First-principles data

Co4CN (Fdd2) by LAK (remark: doubtful: it includes the strain energy of another functional's geometry) => mixing energy relative to Co2N and Co2C in the Pnnm structure -7.059 meV atom⁻¹